## TaAl3 (I4/mmm), D022 structure, under a constant hydrostatic pressure of 4 GPa, in tension along [001], other stresses relaxed, stress and strain counted from the hydrostatic state
r²SCAN results
remark: past the first instability in r2SCAN
volume strain εV in tension at ε = 32.5%: 26.2 %

## AlAs (F-43m), under a constant hydrostatic tension of 2 GPa, in tension along [100], other stresses relaxed, stress and strain counted from the hydrostatic state
r²SCAN results
volume strain εV in tension at ε = 15%: 7.8 %
volume strain εV in tension at ε = 17.5%: 9.5 %
volume strain εV in tension at ε = 20%: 11.4 %
volume strain εV in tension at ε = 22.5%: 13.4 %
volume strain εV in tension at ε = 25%: 15.6 %
volume strain εV in tension at ε = 27.5%: 17.7 %